DFT results

Within r2SCAN, trigonal MgCd₂Se₃ in P-3m1, No. 164 is found to have an enthalpy of formation of -0.9 eV atom⁻¹.
Within r2SCAN, orthorhombic Cs₂Te₃ in Cmc2₁, No. 36 is found to have an enthalpy of formation of -0.9 eV atom⁻¹.